Simulation summary

Crystal & Symmetry & System & Theory & Remark & Result \\
\hline
ordered Cd$_{0.75}$Hg$_{0.25}$Se & Pm & neutral Cd-on-Hg antisite defect, 32-atom supercell under -1.2% (100) biaxial strain ({0001} of the parent hexagonal lattice) & DFT-PBEsol & - & mean outward relaxation of the nearest neighbours around the defect -0.019 Å; maximum host-atom displacement Δr$_{max}$ 0.020 Å \\
Cu$_{6}$Zn$_{6}$In intermetallic & C2/m & neutral Cu-on-Zn antisite defect (site 3 of 3), supercell of 26 atoms & DFT (r2SCAN) & - & mean outward relaxation of the nearest neighbours around the defect -0.024 Å; maximum host-atom displacement Δr$_{max}$ 0.072 Å \\
ZrCrNi$_{4}$ intermetallic & F$\bar{4}$3m & neutral Ni-on-Zr antisite defect, supercell of 24 atoms & DFT-PBEsol & not the ground state & mean outward relaxation of the nearest neighbours around the defect -0.064 Å; maximum host-atom displacement Δr$_{max}$ 0.204 Å \\
lutetium oxyselenide & P6$_{3}$/mmc & neutral missing O atom, supercell of 30 atoms & DFT (r2SCAN) & - & mean outward relaxation of the nearest neighbours around the defect 0.042 Å; maximum host-atom displacement Δr$_{max}$ 0.052 Å \\
lithium silver lead chloride (LiAgPb$_{2}$Cl$_{6}$) & R3 & neutral Ag-on-Pb antisite defect (site 1 of 2), supercell of 40 atoms & DFT (r2SCAN) & - & mean outward relaxation of the nearest neighbours around the defect -0.093 Å; maximum host-atom displacement Δr$_{max}$ 0.281 Å \\
silver copper sulfide (AgCuS$_{6}$) & P$\bar{1}$ & neutral missing S atom (next to 2 Cu and 1 S), supercell of 32 atoms & r2SCAN+D3(BJ) & - & mean outward relaxation of the nearest neighbours around the defect -0.650 Å; maximum host-atom displacement Δr$_{max}$ 1.672 Å \\
PdAu7Ag4 & P-1 & neutral Ag-on-Au antisite (site 4 of 4), 24-atom cell & DFT (r2SCAN) & - & mean outward relaxation of the nearest neighbours around the defect -0.003 Å; maximum host-atom displacement Δr$_{max}$ 0.023 Å \\
Ti$_{5}$Ge$_{2}$Si & Fmmm & neutral missing Ti atom (14-fold site), supercell of 32 atoms & DFT (r2SCAN) & - & mean outward relaxation of the nearest neighbours around the defect 0.003 Å; maximum host-atom displacement Δr$_{max}$ 0.151 Å \\
Li3AlGa2O6 & Cm & neutral O vacancy (site 3 of 4), 36-atom cell & hybrid DFT (HSE06) & - & mean outward relaxation of the nearest neighbours around the defect -0.024 Å; maximum host-atom displacement Δr$_{max}$ 0.173 Å \\
cobalt platinum palladium silicide (Co$_{2}$PtPdSi$_{2}$) & P4mm & neutral missing Si atom (next to 4 Co, 1 Pd and 4 Pt), supercell of 24 atoms & DFT-PBEsol & - & mean outward relaxation of the nearest neighbours around the defect -0.060 Å; maximum host-atom displacement Δr$_{max}$ 0.142 Å \\
rubidium silver antimonide (Rb$_{5}$AgSb$_{2}$) & R$\bar{3}$m & neutral missing Sb atom, supercell of 32 atoms & DFT (r2SCAN) & - & mean outward relaxation of the nearest neighbours around the defect -0.511 Å; maximum host-atom displacement Δr$_{max}$ 0.511 Å \\
Sn$_{2}$Si$_{3}$C$_{2}$Ge$_{3}$ & C2 & neutral Ge-on-C antisite defect, supercell of 30 atoms & DFT (r2SCAN) & - & mean outward relaxation of the nearest neighbours around the defect 0.355 Å; maximum host-atom displacement Δr$_{max}$ 0.372 Å \\
CuAuF5 & C2/c & neutral F vacancy (next to 1 Au), 28-atom cell & r2SCAN+rVV10 & - & mean outward relaxation of the nearest neighbours around the defect 0.206 Å; maximum host-atom displacement Δr$_{max}$ 0.608 Å \\
iridium & C2/m & neutral lattice vacancy (site 1 of 2), supercell of 27 atoms & DFT (r2SCAN) & - & mean outward relaxation of the nearest neighbours around the defect -0.049 Å; maximum host-atom displacement Δr$_{max}$ 0.064 Å \\
tantalum niobium nitride (Ta$_{2}$NbN$_{3}$) & Amm2 & neutral missing Nb atom, supercell of 30 atoms & DFT (r2SCAN) & - & mean outward relaxation of the nearest neighbours around the defect 0.114 Å; maximum host-atom displacement Δr$_{max}$ 0.137 Å \\
HfSeH$_{2}$ & R$\bar{3}$m & neutral missing H atom (10-fold site), supercell of 32 atoms & r2SCAN+D3(BJ) & - & mean outward relaxation of the nearest neighbours around the defect -0.072 Å; maximum host-atom displacement Δr$_{max}$ 0.144 Å \\
magnesium yttrium aluminum nitride (MgY$_{2}$AlN) & P4/mmm & neutral Mg-on-Al antisite defect, supercell of 40 atoms & DFT (r2SCAN) & - & mean outward relaxation of the nearest neighbours around the defect 0.022 Å; maximum host-atom displacement Δr$_{max}$ 0.050 Å \\
indium gallium phosphide (InGa$_{2}$P$_{3}$) & P3m1 & neutral missing Ga atom (site 3 of 4), supercell of 36 atoms & DFT (r2SCAN) & - & mean outward relaxation of the nearest neighbours around the defect -0.648 Å; maximum host-atom displacement Δr$_{max}$ 2.203 Å \\
magnesium yttrium tin nitride (Mg$_{2}$YSnN) & P4/mmm & neutral Mg-on-Sn antisite defect, supercell of 30 atoms & DFT (r2SCAN) & - & mean outward relaxation of the nearest neighbours around the defect 0.004 Å; maximum host-atom displacement Δr$_{max}$ 0.052 Å \\
CdIn$_{2}$SeTe$_{3}$ & P1 & neutral missing In atom (site 1 of 2), supercell of 35 atoms & DFT (r2SCAN) & - & mean outward relaxation of the nearest neighbours around the defect -0.356 Å; maximum host-atom displacement Δr$_{max}$ 1.461 Å \\
MgSc3Fe8 & R3m & neutral Fe vacancy (site 2 of 4), 36-atom cell & DFT-PBEsol & - & mean outward relaxation of the nearest neighbours around the defect 0.017 Å; maximum host-atom displacement Δr$_{max}$ 0.066 Å \\
HfGeSiN$_{4}$ & Cm & neutral missing Si atom (4-fold site), supercell of 28 atoms & DFT (r2SCAN) & - & mean outward relaxation of the nearest neighbours around the defect 0.319 Å; maximum host-atom displacement Δr$_{max}$ 0.627 Å \\
IrIn$_{5}$ intermetallic & Pmma & neutral missing In atom (site 3 of 4), supercell of 24 atoms & DFT (r2SCAN) & doubtful: the result may have an error that comes from the set-up or the analysis & mean outward relaxation of the nearest neighbours around the defect -0.107 Å \\
magnesium scandium gallium oxide (Mg$_{2}$Sc$_{3}$GaO$_{8}$) & Cm & neutral Ga-on-Sc antisite defect (site 1 of 3), supercell of 28 atoms & DFT (r2SCAN) & - & mean outward relaxation of the nearest neighbours around the defect -0.074 Å; maximum host-atom displacement Δr$_{max}$ 0.090 Å \\
tantalum niobium vanadium nitride (Ta$_{4}$NbVN$_{6}$) & P$\bar{6}$ & neutral missing Ta atom (site 1 of 3), supercell of 36 atoms & DFT (r2SCAN) & - & mean outward relaxation of the nearest neighbours around the defect 0.039 Å; maximum host-atom displacement Δr$_{max}$ 0.041 Å \\
CeCr2CSi2 & P4/mmm & neutral Cr-on-Si antisite, 24-atom cell & DFT (r2SCAN) & - & mean outward relaxation of the nearest neighbours around the defect -0.023 Å; maximum host-atom displacement Δr$_{max}$ 0.125 Å \\
Zr$_{2}$RuZn$_{3}$ intermetallic & R$\bar{3}$m & neutral Zr-on-Zn antisite defect, supercell of 24 atoms & DFT (r2SCAN) & - & mean outward relaxation of the nearest neighbours around the defect 0.073 Å; maximum host-atom displacement Δr$_{max}$ 0.099 Å \\
yttrium indium selenide (YInSe$_{2}$) & R3m & neutral missing Y atom, supercell of 28 atoms & DFT (r2SCAN) & - & mean outward relaxation of the nearest neighbours around the defect -0.032 Å; maximum host-atom displacement Δr$_{max}$ 3.570 Å \\
barium tin oxide (BaSn$_{2}$O$_{3}$) & Pca2$_{1}$ & neutral missing O atom (site 2 of 3), supercell of 24 atoms & DFT-PBEsol & - & mean outward relaxation of the nearest neighbours around the defect -0.059 Å; maximum host-atom displacement Δr$_{max}$ 0.393 Å \\
LaY$_{2}$Fe$_{9}$ intermetallic & R$\bar{3}$m & neutral Fe-on-Y antisite defect, supercell of 36 atoms & DFT-PBEsol & - & mean outward relaxation of the nearest neighbours around the defect -0.072 Å; maximum host-atom displacement Δr$_{max}$ 0.092 Å \\
Hf$_{2}$WCr$_{3}$ intermetallic & R$\bar{3}$m & neutral missing Cr atom, supercell of 24 atoms & DFT (r2SCAN) & - & mean outward relaxation of the nearest neighbours around the defect -0.029 Å; maximum host-atom displacement Δr$_{max}$ 0.123 Å \\
scandium indium gallium nitride (ScInGa$_{2}$N$_{4}$) & C2/m & neutral missing N atom (next to 3 Ga, 1 In and 2 Sc), supercell of 32 atoms & DFT (r2SCAN) & - & mean outward relaxation of the nearest neighbours around the defect 0.009 Å; maximum host-atom displacement Δr$_{max}$ 0.249 Å \\